At the optB88-vdW//rev-vdW-DF2 level, SiCl₃F(ads) on CoSi₂(111) with Si termination (remark: the same calculation in rev-vdW-DF2 missed its lab check on binding energies) shows a harmonic free energy of adsorption at 10 Pa (200 °C) of 0.71 eV, a harmonic free energy of adsorption at 10 Pa (300 °C) of 0.95 eV and a harmonic free energy of adsorption at 10 Pa (400 °C) of 1.19 eV.
At the ωB97M-V//ωB97X-D3(BJ) level, the Mo(CO)₂⁺ + NH₃ + 2e⁻ channel in electron ionization of gas-phase Mo(CO)₂(NH₃) (remark: not checked against measurements; unsure, as CCSD(T) disagrees; a ground state's spin is unsure) shows a thermochemical threshold energy at 0 K of 7.84 eV.